Simulation summary

r²SCAN+rVV10 gives bronze-phase TiO$_2$ (partner: Cu(001)) a work of adhesion to Cu(001) (r2SCAN+rVV10) of 0.72 J/m2, a wetting ratio W$_{ad}$/2γ with Cu(001) (r²SCAN+rVV10) of 0.18 and a r2SCAN+rVV10 interfacial energy with Cu(001) of 2.11 J/m2.
r²SCAN+rVV10 gives MgHf$_6$B$_8$C$_3$ in P$\bar{3}$m1 (partner: Cu(001)) a work of adhesion to Cu(001) (r2SCAN+rVV10) of 6.05 J/m2 and a wetting ratio W$_{ad}$/2γ with Cu(001) (r²SCAN+rVV10) of 1.48.
r²SCAN+rVV10 predicts that Y$_6$C$_2$N in C2/m has a work of adhesion to Cu(001) (r2SCAN+rVV10) of 2.85 J/m2, a r2SCAN+rVV10 interfacial energy with Cu(001) of 0.19 J/m2 and a wetting ratio W$_{ad}$/2γ with Cu(001) (r²SCAN+rVV10) of 0.70.